Ti4S3SeTe4 (P3m1, trigonal), in the unit cell of Mo4S3SeTe4 by rev-vdW-DF2 (remark: doubtful) -> average DOS within approximately ±0.4 eV of the Fermi level 0.858 states/eV per atom